Q: What does revPBE+D3 give for Cu2BiS3 in P21/c, #14 (remark: doubtful: it includes the strain energy of another functional's geometry)?
A: The ΔHf is -0.27 eV per atom.

Q: What does WC give for Y3TlZnP4 in P-43m, #215 (+0.8% biaxial strain in the (001) plane)?
A: The V/N is 29.4 Å^3/atom.

Q: What does PET-OMat-S (machine-learned potential) give for SiO2 in P6422 (+2.4% uniaxial strain along [1-100])?
A: The E_strain is 3.242 meV atom⁻¹ and the stress along the uniaxial loading direction (positive for tension) is 3.138 GPa.

Task: estimate the r²SCAN result for LaPt3Ga2 in P6/mmm (+3% biaxial strain in the (0001) plane, other dimensions held).
Answer: DOS near EF (about ±0.2 eV) 0.374 states/eV per atom, E_strain 32.87 meV atom⁻¹ and half-trace of the in-plane stress tensor (compression negative) 8.867 GPa